We ran DFT-r2SCAN on Pd2CuAu3In3 (space group P-62m) and found that its absorption of a small sphere in water (400 to 700 nm) is 23 μm²/μm³ and its absorption of a small sphere in water (700 to 1350 nm) is 2.2 μm²/μm³.

When NiIr2Ge4 (space group C2/m) is calculated with DFT-r2SCAN, the absorption of a small sphere in water (400 to 700 nm) is 13 μm²/μm³ and the absorption of a small sphere in water (700 to 1350 nm) is 5.1 μm²/μm³.

We ran DFT-r2SCAN on AgAu6Al (space group P4/mmm) and found that its absorption of a small sphere in water (400 to 700 nm) is 26 μm²/μm³ and its absorption of a small sphere in water (700 to 1350 nm) is 1.6 μm²/μm³.

We ran DFT-r2SCAN on Ca2Mg3Ag4 (space group Cmce) and found that its absorption of a small sphere in water (400 to 700 nm) is 27 μm²/μm³ and its absorption of a small sphere in water (700 to 1350 nm) is 2.2 μm²/μm³.

We ran DFT-r2SCAN on LiCuZn6 (space group Pmm2) and found that its absorption of a small sphere in water (400 to 700 nm) is 9.6 μm²/μm³ and its absorption of a small sphere in water (700 to 1350 nm) is 4.5 μm²/μm³.

We ran DFT-r2SCAN on Mg2IrAg (space group Fm-3m) and found that its absorption of a small sphere in water (400 to 700 nm) is 23 μm²/μm³ and its absorption of a small sphere in water (700 to 1350 nm) is 3.9 μm²/μm³.

We ran DFT-r2SCAN on LaPd2SnBi (space group P4/nmm) and found that its absorption of a small sphere in water (400 to 700 nm) is 20 μm²/μm³ and its absorption of a small sphere in water (700 to 1350 nm) is 8.1 μm²/μm³.

We ran DFT-r2SCAN on BaPd2SnS4 (space group I-42m) and found that its absorption of a small sphere in water (400 to 700 nm) is 16 μm²/μm³ and its absorption of a small sphere in water (700 to 1350 nm) is 8.8 μm²/μm³.

When LaZn5Al7 (space group Imm2) is calculated with DFT-r2SCAN, the absorption of a small sphere in water (400 to 700 nm) is 7.6 μm²/μm³ and the absorption of a small sphere in water (700 to 1350 nm) is 1.6 μm²/μm³.

We ran DFT-r2SCAN on IrInSn2 (space group Cmcm) and found that its absorption of a small sphere in water (400 to 700 nm) is 9.9 μm²/μm³ and its absorption of a small sphere in water (700 to 1350 nm) is 3.3 μm²/μm³.

When YPt7Sn2P2 (space group I4/mmm) is calculated with DFT-r2SCAN, the absorption of a small sphere in water (400 to 700 nm) is 13 μm²/μm³ and the absorption of a small sphere in water (700 to 1350 nm) is 5.8 μm²/μm³.

We ran r²SCAN+rVV10 on BiHgN (space group C2/m) and found that its absorption of a small sphere in water (400 to 700 nm) is 9.6 μm²/μm³ and its absorption of a small sphere in water (700 to 1350 nm) is 3.2 μm²/μm³.